Simulation summary

At the r²SCAN+rVV10 level, a surface Ru atom (bonded to 9 Ru, and to O of the adsorbate; 1.2 Å below the adsorbate-free surface's top heavy atom) beside intact adsorbed CO2 on 0.25 ML O(hcp)/Ru(0001)-(2×2) (adsorbed at an areal density of 0.99/nm²) shows a minimum bond distance r_min(Ru–Ru) of 2.57 Å, a d_max(Ru–Ru) of 2.71 Å and a d(Ru–O_ads) of 2.40 Å.